Simulation summary

Crystal; Space group; System; Method; Remark; Result
Al9Ag2Ca3; C2/m, #12; Sn on the Al site (Sn_{Al}) (8-fold site), 1 of 18 replaced; MS-PBEl; -; density of states within about 0.4 eV of the Fermi energy 0.282 states/eV per atom
TaTi3S2Te5Se; Pm, #6; -; TPSS; -; density of states within about 0.4 eV of the Fermi energy 0.527 states/eV per atom
GaAlNAs; Pmn21; Zn substituting for Al, 1 in 8; rev-vdW-DF2; -; density of states within about 0.4 eV of the Fermi energy 0.063 states/eV per atom
MoTi4C5; R-3m, #166; B on the C site (B_{C}) (site 1 of 3), 1 of 20 replaced; HSE12s; -; density of states within about 0.4 eV of the Fermi energy 0.165 states/eV per atom
Cu3Au-type Ir3Ti; -; Cd on the Ir site (Cd_{Ir}), 1 of 24 replaced; PBEsol; -; density of states within about 0.4 eV of the Fermi energy 0.690 states/eV per atom
Nb2NiSi2; Immm; neutral Nb vacancy, 35-atom cell; PBEsol; -; density of states within about 0.4 eV of the Fermi energy 0.433 states/eV per atom
Ta5Nb2Co6; R-3m; -; r2SCAN; -; density of states within about 0.4 eV of the Fermi energy 0.972 states/eV per atom
anticotunnite Mg2Si; -; Cd on the Mg site (Cd_{Mg}) (13-fold site), 1 of 32 replaced; LDA; -; density of states within about 0.4 eV of the Fermi energy 0.227 states/eV per atom
Yb9Si13Ge2; P1, #1; small pair separation; r2SCAN; doubtful; "density of states within about 0.4 eV of the Fermi energy 4.099 states/eV per atom; defect pairing energy (negative when pairing is favourable) -0.290 eV"
IrO2; P42/mnm; Zr substituting for Ir, 1 in 8; optB88-vdW; -; density of states within about 0.4 eV of the Fermi energy 0.459 states/eV per atom
CuIr2Zr; P4/mmm, #123; -; PBEsol; -; density of states within about 0.4 eV of the Fermi energy 0.690 states/eV per atom
Al3NiPtRh; P4mm, #99; Zn on the Al site (Zn_{Al}) (next to 5 Al, 4 Ni and 4 Pt), 1 of 12 replaced; LDA; -; density of states within about 0.4 eV of the Fermi energy 0.385 states/eV per atom